First-principles data

Crystal & System & Method & Remark & Result \\
\hline
InGaZnO$_{4}$ (amorphous, quench rate = 3 K/ps) & O atom (bonded to 1 In, 1 Ga and 1 Zn; 2.60 Å from the defect) at an O vacancy holding one H (charge +1; as H on metal; the missing O was bonded to 1 In, 1 Ga and 1 Zn; nearest metals Zn at 1.8 Å, In at 2.0 Å, Ga at 2.5 Å, Ga at 3.3 Å and In at 3.7 Å) & r²SCAN & not checked against measurements; a learned potential made the glass; without the cell's charged background, about 0.2 eV higher per unit of positive charge; with the core hole its sign may differ & ΔE$_{B}$(O 1s, initial state) with respect to the pristine-film O average -0.19 eV; O 1s binding energy shift without final-state effects, relative to the same atom in the absence of the defect -0.01 eV \\
amorphous indium gallium zinc oxide with an atomic ratio of In:Ga:Zn = 1:3:2 & metal with a share of the trapped electrons at an O vacancy (charge 0) & r2SCAN ΔSCF & not checked against measurements; a learned potential made the glass; some sites include a lasting rearrangement of the glass & mean shift in In 3d core-electron binding energy (ΔCEBE) across 15 sites where the atom is indium, measured from that element's average in the defect-free film -0.35 eV; In 3d CLS (min. of 15 In sites, site BE minus average In BE in the defect-free film) -0.67 eV; In 3d core-level shift (CLS) from the mean In 3d BE of the defect-free film, maximum across the 15 sites that are In 0.07 eV; In 3d XPS BE shift variability between sites where the probed atom is In (1 SD, n = 15) 0.21 eV; average In 3d chemical shift for indium bonded to 3 O (6 sites, relative to the mean indium binding energy in the defect-free film) -0.35 eV; average In 3d chemical shift for indium bonded to 4 O (7 sites, relative to the mean indium binding energy in the defect-free film) -0.30 eV \\
amorphous indium gallium zinc oxide with an atomic ratio of In:Ga:Zn = 1:1:4 & In atom (with a share of the trapped electrons; neighbours O at 2.14, 2.22, 2.23 and 2.26 Å; nearest metal Zn at 2.63 Å; 4.28 Å from the defect) at interstitial H (charge -1; as a hydroxyl; nearest metals Zn at 2.3 Å, Zn at 2.7 Å, Zn at 2.7 Å, Ga at 2.8 Å and In at 2.8 Å) & LAK ΔSCF on r2SCAN geometries & not checked against measurements; a learned potential made the glass; metals trap two of the electrons, and in HSE06 such forms are almost never as stable as charge +1; includes a lasting rearrangement of the glass; without the cell's charged background, about 0.2 eV higher per unit of positive charge & In 3d chemical shift in binding energy, referenced to the average of all In sites in the defect-free film -0.33 eV \\
polar Pca2₁ Hf$_{0.25}$Zr$_{0.75}$O$_{2}$ containing Sc on 12.5% of cation sites together with compensating O-site vacancies on 3.12% of O sites & cell and ions relaxed to zero stress, single Zr$_{21}$Hf$_{7}$Sc$_{4}$O$_{62}$ SQS cell & r²SCAN & - & mean strain-clamped static permittivity, electronic plus ionic 28.9; ε$_{aa}$(0) at fixed strain, a being the long axis 21.1; low-frequency dielectric constant along [010], clamped cell 26.6; ε$_{33}$^S (static, polar axis c) 39.0 \\
polar orthorhombic (Pca21) Hf0.5Zr0.5O2 with Mg on 6.25% of the cation sites and W on 6.25% of the cation sites & stress-free, one quasi-random Hf14Zr14Mg2W2O64 cell & GGA-PBEsol & not checked against measurements & B$_{H}$ 195 GPa; Hill shear modulus, G$_{H}$ 100 GPa \\
amorphous Y2Si2O7 & reaction Si-O + HF → Si-F + H-O of one molecule with one Si-O bond, at one 1.65 Å bond picked for a low product, with the attacked Si bonded to 4 O, and the leaving O to 1 Si and 2 Y at angles of 92° and 122° to the bond & r2SCAN+rVV10 & this method missed its lab check on reaction energies; a learned potential made the glass; other bonds change too; the search is unsure in glasses with a metal; the molecule falls apart with no barrier & energy of reaction from the separated gas molecule and glass, negative when energetically favored -1.49 eV \\
H-terminated Ge(001)-(2×1) except at the reaction site & reaction Si2Cl6(g) → SiCl3* + SiCl3* (dissociative adsorption) at the two atoms of one dimer (bare Ge and bare Ge), 2.56 nm² supercell & transition-state theory on HSE06-D3(BJ)//r2SCAN+rVV10 & r2SCAN+rVV10 missed its lab check on barriers; a higher saddle may lie on the way; a lower path may exist; other bonds change too & log10(rate/s⁻¹) per free site from the gas at 1 Torr, 300 °C -1.4; log10(rate/s⁻¹) per free site from the gas at 1 Torr, 400 °C -1.2; log10(rate/s⁻¹) per free site from the gas at 1 Torr, 500 °C -1.0 \\
amorphous In-Zn mixed oxide with a molar In-to-Zn ratio of 5:1 & O atom (bonded to 2 In and 2 Zn at 1.99 to 2.19 Å), undefected host, quenched structure no. 3 & LAK on r2SCAN geometries & such values missed their lab check; a learned potential made the glass & NQCC C_Q for ¹⁷O 1.31 MHz \\
C on Si's site near the interface of nitrided SiO2 on the polar faces of 4H-SiC & d = 0.7 Å into 4H-SiC, interface 1, 4H-SiC (0001) (Si face)/nitrided SiO$_{2}$ & HSE & one site in one model; a metastable level; this method missed its lab check & Fermi level above the 4H-SiC VBM at which charge states 0 and -1 have equal formation energy 3.12 eV; Fermi level above the 4H-SiC VBM at which charge states -1 and -2 have equal formation energy 3.11 eV \\
ZnTe (F-43m) with Br on 3.12% of the Te sites (5.6×10²⁰ cm⁻³) & periodic array of neutral dopants, at the undoped r2SCAN+rVV10 lattice, no spin-orbit coupling & HSE06 on r2SCAN geometries & not checked against measurements & Fermi level relative to the conduction band minimum in the rigid-band model of the undoped host with the same number of electrons 0.616 eV; N(E$_{F}$) of the undoped host with rigid bands filled to the same electron concentration 3.4e+21 per eV per cm³ \\
amorphous In-Ga-Zn oxide (In:Ga:Zn = 1:4:1) & O atom (bonded to 2 Ga and 1 Zn; 3.11 Å from the defect) at interstitial H (charge -1; as a hydroxyl; nearest metals Ga at 2.4 Å, Ga at 2.7 Å, In at 2.8 Å, In at 3.0 Å and Ga at 3.1 Å) & HSE06 on r2SCAN geometries & such values missed their lab check; a learned potential made the glass; metals trap two of the electrons, and in HSE06 such forms are almost never as stable as charge +1 & NQCC C_Q for ¹⁷O 5.03 MHz \\
amorphous In-Ga mixed oxide with a molar In-to-Ga ratio of 3:1 & O atom (bonded to 3 In and 1 Ga; to 2 In and 1 Ga without the defect; 2.56 Å from the defect) at an O vacancy holding one H (charge +1; as H on metal; the missing O was bonded to 3 In and 1 Ga; nearest metals Ga at 2.0 Å, In at 2.1 Å, In at 2.2 Å, In at 2.4 Å and In at 3.6 Å) & LAK on r2SCAN geometries & such values missed their lab check; a learned potential made the glass & NQCC C_Q for ¹⁷O 2.66 MHz \\